DFT results

According to DFT-r2SCAN, intermetallic Ag7In4Ga (#12) has an Im ε_inter at ħω = 0.5 eV of 111, an Im ε_inter at ħω = 0.75 eV of 74, an Im ε_inter at ħω = 1 eV of 56, an Im ε_inter at ħω = 1.25 eV of 45, an Im ε_inter at ħω = 1.5 eV of 36 and an Im ε_inter at ħω = 2 eV of 22.

According to DFT-r2SCAN, intermetallic Mg3Ga3Sn (#176) has an Im ε_inter at ħω = 3 eV of 9.3 and an Im ε_inter at ħω = 5 eV of 1.9.

At the DFT-r2SCAN level, Ca4Ga2Si5 (P2/m) shows an Im ε_inter at ħω = 0.5 eV of 40, an Im ε_inter at ħω = 0.75 eV of 32, an Im ε_inter at ħω = 1 eV of 28, an Im ε_inter at ħω = 1.25 eV of 21, an Im ε_inter at ħω = 1.5 eV of 15 and an Im ε_inter at ħω = 2 eV of 15.

According to DFT-r2SCAN, the calcium platinum aluminum germanide CaPt2AlGe (#129) has an Im ε_inter at ħω = 3 eV of 6.4 and an Im ε_inter at ħω = 5 eV of 6.8.

At the DFT-r2SCAN level, MgTiIrPt (I-4m2) shows an Im ε_inter at ħω = 3 eV of 21 and an Im ε_inter at ħω = 5 eV of 9.8.

According to DFT-r2SCAN, the scandium niobium tin carbide ScNbSnC (#187) has an Im ε_inter at ħω = 3 eV of 14 and an Im ε_inter at ħω = 5 eV of 11.

According to DFT-r2SCAN, the hafnium titanium gold nitride HfTi2AuN (#123) has an Im ε_inter at ħω = 3 eV of 12 and an Im ε_inter at ħω = 5 eV of 8.5.

According to DFT-r2SCAN, intermetallic Sr3YZn4 (#123) has an Im ε_inter at ħω = 3 eV of 6.2 and an Im ε_inter at ħω = 5 eV of 4.9.